Ba2IrO6 [Fm-3m] by r²SCAN -> volume 15.2 Å³ per atom
hafnium cobalt germanide (Hf₃CoGe₂) [Pnma, #62] by r²SCAN+rVV10 -> volume 17.5 Å³ per atom
Pb₂CdSTe₂ [P3̄m1, #164] by r²SCAN+rVV10 -> volume 29.1 Å³ per atom
strontium rhodium silver nitride (Sr₂RhAgN) [P4/mmm, #123] by HSE -> volume 22.4 Å³ per atom
Ti₃Co₂IrRh₃Al₃ [Imm2, #44] by HSE -> volume 13.3 Å³ per atom
niobium vanadium oxide (NbVO₅) [P2₁/m, #11] by PET-OMAD-S+D3(BJ) (machine-learned potential) -> volume 11.5 Å³ per atom
CdInGaGeN₄ [I4̄, #82] by r²SCAN -> volume 13.3 Å³ per atom
Rb₂TiBr₄I₂ [C2/m, #12] by DFT-LDA -> volume 31.8 Å³ per atom